Calculations on LiLu<sub>2</sub>NbO<sub>6</sub> (R3) with r2SCAN+D3(BJ)-ATM (remark: doubtful) yield a hole effective mass (harmonic mean over directions) of 2.222 m0.
Calculations on B19 VPt with r2SCAN+SOC yield a DOS near E<sub>F</sub> (about ±0.2 eV) of 0.947 states/eV per atom.
With r2SCAN, we obtain for AuGaSe<sub>2</sub> (P4<sub>2</sub>/m) a hole effective mass (harmonic mean over directions) of 0.760 m0, a G<sub>VRH</sub> of 6.20 GPa, a Young's modulus (Voigt–Reuss–Hill average) of 15.44 GPa, a C11 of 15.20 GPa and a C12 of 0.97 GPa.
With HSE06, we obtain for BaSrCaFeS<sub>6</sub> (F-43m) a lowest q = 0 optical phonon frequency ν<sub>opt</sub> (minus sign if imaginary) of -91.00 1/cm.
With r2SCAN, we obtain for Hg3Te2I2 (I213) a hole effective mass (harmonic mean over directions) of 0.987 m0.
With r2SCAN, we obtain for PbSnSSe (Cm) (remark: doubtful) a direction-averaged optical dielectric constant of 12.10 and a mean long-wavelength refractive index of 3.478.
With r2SCAN, we obtain for MgHg<sub>2</sub>ZnTe<sub>4</sub> (P3m1) a cell volume per atom of 33.3 A^3/atom.
With r2SCAN, we obtain for Ca<sub>2</sub>HgO<sub>3</sub> (R-3m) (remark: without LO-TO splitting) a maximum zone-center phonon frequency (no LO-TO splitting) of 682 1/cm.